Simulation summary

Hf3Zr2SSe9 [Cm], sheet, 1 layer by HSE06+D3 -> mean distance to the nearest neighbour 2.641 Å, height between the outermost atoms 3.207 Å, lattice constant a 3.749 Å, lattice constant b 32.42 Å
NbPd$_7$(100) surface [I4/mmm, #139], 7.8-Å-thick slab by DFT (r2SCAN) -> mean distance to the nearest neighbour 2.659 Å, distance between the film's outermost nuclei 6.138 Å, shortest distance between two atoms 2.572 Å
HgSe$_2$Sn [R3m, #160], two-dimensional crystal, 3 ML by r2SCAN+D3(BJ) -> mean distance to the nearest neighbour 2.675 Å, height between the outermost atoms 20.96 Å, mean spacing of the layers 7.946 Å
As$_2$BaNa$_4$(11-20) surface [R-3m, #166], 12.5-Å-thick slab by hybrid DFT (HSE06) -> mean distance to the nearest neighbour 2.981 Å, distance between the film's outermost nuclei 10.92 Å, shortest distance between two atoms 2.834 Å
AgAu$_8$In$_2$(001) surface [Immm, #71], 5.9-Å-thick slab by DFT (r2SCAN) -> mean distance to the nearest neighbour 2.807 Å, distance between the film's outermost nuclei 3.917 Å, shortest distance between two atoms 2.784 Å
YNbO$_4$ (yttrium orthoniobate) [P2/c, #13], (010) surface, 10.8-Å-thick slab by DFT-PBEsol -> mean distance to the nearest neighbour 1.929 Å, distance between the film's outermost nuclei 10.05 Å, shortest distance between two atoms 1.834 Å
SrRuAgP [P4/nmm], (100) surface, 7.9 Å film by DFT (r2SCAN) -> mean distance to the nearest neighbour 2.617 Å, distance between the film's outermost nuclei 6.185 Å, shortest distance between two atoms 2.271 Å
VNi2Ge [P21/m], (010) surface, 3.8 Å film by DFT (r2SCAN) -> mean distance to the nearest neighbour 2.325 Å, distance between the film's outermost nuclei 2.349 Å, shortest distance between two atoms 2.178 Å
Mo$_3$Ti(010) surface [P2$_1$/m, #11], 8.8-Å-thick slab by DFT (r2SCAN) -> mean distance to the nearest neighbour 2.625 Å, distance between the film's outermost nuclei 6.585 Å, shortest distance between two atoms 2.574 Å
Li$_2$N$_2$Ti(11-20) surface [P-3m1, #164], 9.1-Å-thick slab by hybrid DFT (HSE06) -> mean distance to the nearest neighbour 1.942 Å, distance between the film's outermost nuclei 8.082 Å, shortest distance between two atoms 1.876 Å
La$_3$NiSi$_3$(010) surface [Imm2, #44], 6.5-Å-thick slab by DFT (r2SCAN) -> mean distance to the nearest neighbour 2.662 Å, distance between the film's outermost nuclei 4.475 Å, shortest distance between two atoms 2.281 Å
Pt$_3$Rh(11-20) surface [R-3m, #166], 4.1-Å-thick slab by DFT (r2SCAN) -> mean distance to the nearest neighbour 2.607 Å, distance between the film's outermost nuclei 2.618 Å, shortest distance between two atoms 2.421 Å
(010)-oriented Al2CuPtRu2 surface [Cmmm], 12.6 Å thick layer by DFT (r2SCAN) -> mean distance to the nearest neighbour 2.562 Å, distance between the film's outermost nuclei 10.62 Å, shortest distance between two atoms 2.541 Å
In$_3$NSb$_2$(100) surface [I-4m2, #119], 6.3-Å-thick slab by DFT (r2SCAN) -> mean distance to the nearest neighbour 2.494 Å, distance between the film's outermost nuclei 5.306 Å, shortest distance between two atoms 2.141 Å
HfS$_2$ (hafnium(IV) sulfide) [R-3m, #166], two-dimensional crystal, 3 ML by HSE06+D3 -> mean distance to the nearest neighbour 2.534 Å, height between the outermost atoms 15.25 Å, mean spacing of the layers 6.192 Å
CdHg$_2$SeTe$_2$(100) surface [Cmc2$_1$, #36], 20.2-Å-thick slab by DFT (r2SCAN) -> mean distance to the nearest neighbour 2.722 Å, distance between the film's outermost nuclei 18.48 Å, shortest distance between two atoms 2.655 Å
FeB$_2$ (iron diboride) [P6$_3$/mmc, #194], (10-10) surface, 4.8-Å-thick slab by DFT-PBEsol -> mean distance to the nearest neighbour 1.796 Å, distance between the film's outermost nuclei 2.988 Å, shortest distance between two atoms 1.690 Å
BaGa$_2$In$_2$(100) surface [I4/mmm, #139], 4.7-Å-thick slab by DFT (r2SCAN) -> mean distance to the nearest neighbour 2.875 Å, distance between the film's outermost nuclei 2.765 Å, shortest distance between two atoms 2.581 Å
Co$_9$NbTa$_2$(0001) surface [R-3m, #166], 6.2-Å-thick slab by DFT-PBEsol -> mean distance to the nearest neighbour 2.499 Å, distance between the film's outermost nuclei 4.059 Å, shortest distance between two atoms 2.494 Å
Co$_4$Ni$_5$(001) surface [I4/mmm, #139], 3.5-Å-thick slab by DFT (r2SCAN) -> mean distance to the nearest neighbour 2.381 Å, distance between the film's outermost nuclei 1.668 Å, shortest distance between two atoms 2.381 Å
Au8Ag3Ga2 [Cmmm], (110) surface, 20.9 Å film by DFT (r2SCAN) -> mean distance to the nearest neighbour 2.658 Å, distance between the film's outermost nuclei 19.20 Å, shortest distance between two atoms 2.489 Å
AlZrTaO6 [P42nm], (100) surface, 4.7 Å film by hybrid DFT (HSE06) -> mean distance to the nearest neighbour 1.849 Å, distance between the film's outermost nuclei 4.476 Å, shortest distance between two atoms 1.795 Å
Ag$_9$Cu(101) surface [P4/mmm, #123], 8.5-Å-thick slab by DFT (r2SCAN) -> mean distance to the nearest neighbour 2.770 Å, distance between the film's outermost nuclei 7.909 Å, shortest distance between two atoms 2.607 Å
Cu$_2$V$_2$O$_7$ (copper divanadate) [Fdd2, #43], (010) surface, 5.1-Å-thick slab by hybrid DFT (HSE06) (remark: not the ground state) -> mean distance to the nearest neighbour 1.714 Å, distance between the film's outermost nuclei 4.127 Å, shortest distance between two atoms 1.671 Å